Within DFT-HSE06, an O atom (bonded to 2 Si at 1.66 to 1.67 Å with an angle of 166°; 3.3 Å from the defect's centre; 2.8 Å into the amorphous SiO2 from the Si0.75Ge0.25/SiO2 interface at the channel's lower face) at a Si dangling bond (backed by two Ge and one Si) with Sb in place of the Si (charge 0; 0.2 Å into the Si0.75Ge0.25 from the Si0.75Ge0.25/SiO2 interface at the channel's lower face) in a stack of HfO2/SiO2 on Si0.75Ge0.25(001) strained to Si (remark: one small model of the interface; the alloy is an ordered stand-in) is found to have a q_O (IAO, ground state) of -0.89 e.
An O atom (bonded to 1 H at 0.96 Å, 1 Si at 1.69 Å and 1 Hf at 2.40 Å; bonded to the added H; 1.0 Å into the amorphous SiO2 from the interface) at an O vacancy with added 2 H (charge +4; 0.5 Å into the amorphous SiO2 from the interface) in a stack of monoclinic HfO₂(001) slab supported on non-crystalline SiO₂ was studied in DFT-HSE06 (remark: one small model of the interface; atoms move off their sites; the passivant doesn't stay bonded at the defect), where its q_O (IAO, ground state) equals -0.80 e.
Within DFT-HSE06, an O atom (bonded to 2 Si at 1.62 to 1.63 Å with an angle of 130°; 6.2 Å into the amorphous SiO2 from the interface) in a stack of β-phase Ga₂O₃(001) with an amorphous SiO₂ overlayer (remark: one small model of the interface) is found to have a q_O (IAO, ground state) of -0.93 e.
Within DFT-HSE06, an O atom (bonded to 3 Si at 1.75 to 1.76 Å; 4.2 Å from the defect's centre; 3.1 Å into the amorphous SiO2 from the interface at the Si face (0001) of 4H-SiC) at an O vacancy (charge +1; spin moment 1 μB; 5.4 Å into the amorphous SiO2 from the interface at the C face (000-1) of 4H-SiC) in a stack of nitrided SiO2 on the polar faces of 4H-SiC (remark: one small model of the interface; the carrier is trapped on other atoms nearby) is found to have a q_O (IAO, ground state) of -0.87 e.
An O atom (bonded to 1 O at 1.30 Å and 1 In at 2.37 Å with an angle of 121°; bonded to the added O; 3.8 Å into the amorphous InGaZnO4 from the interface) at interstitial O (charge +1; spin moment 1 μB; 2.7 Å into the amorphous InGaZnO4 from the interface) in a stack of a-SiO₂/a-InGaZnO₄ stack was studied in DFT-HSE06 (remark: one small model of the interface; includes a wider rearrangement of the stack), where its q_O (IAO, ground state) equals -0.25 e.
Within DFT-HSE06, an O atom (bonded to 1 H at 0.97 Å and 2 Ga at 1.83 to 1.99 Å; bonded to the added H; 3.1 Å into the amorphous InGa3Zn2O8 from the interface) at Sn on Ga's site with added H (charge +2; 2.3 Å into the amorphous InGa3Zn2O8 from the interface) in a stack of a-HfO₂/a-InGa₃Zn₂O₈ stack (remark: one small model of the interface; includes a wider rearrangement of the stack; atoms move off their sites) is found to have a q_O (IAO, ground state) of -0.71 e.
Within DFT-HSE06, an O atom (bonded to 3 Al at 1.72 to 1.88 Å; 3.5 Å from the defect's centre; 2.8 Å into the amorphous Al2O3 from the interface) at a Ga dangling bond (backed by two As and one O) with added F (charge 0; at the interface) in a stack of Al₂O₃ on the cation-terminated In₀.₅Ga₀.₅As(001) surface (remark: one small model of the interface; the alloy is an ordered stand-in) is found to have a q_O (IAO, ground state) of -0.93 e.
Within DFT-HSE06, an O atom (bonded to 1 Zn at 1.99 Å and 3 In at 2.10 to 2.27 Å; 0.2 Å from the defect's centre; 4.1 Å into the amorphous In3GaZn2O8 from the interface) at an O vacancy (charge +2; 4.0 Å into the amorphous In3GaZn2O8 from the interface) in a stack of a-HfO₂/a-In₃GaZn₂O₈ stack (remark: one small model of the interface; atoms move off their sites; the defect has rebonded away from its first site) is found to have a q_O (IAO, ground state) of -0.94 e.